Calculated properties

BaSr2CaSnSeS4 in No. 1 was studied in r²SCAN+rVV10, where its volume equals 28 Å³ per atom.

MgSnSb2 in No. 122 was studied in HSE06+D3, where its volume equals 33 Å³ per atom.

Within r²SCAN+U, Cr2TiV2O10 in No. 7 is found to have a volume of 10 Å³ per atom.

KAu5Ga8 in No. 164 was studied in r2SCAN meta-GGA, where its volume equals 21 Å³ per atom.